wurtzite GaN in P63mc, Mg on Ga's site / DD-RSH-CAM / d_NN(Mg–N) at q = +1 1.98 Å / displacement of Mg from the lattice site in charge state +1 0.10 Å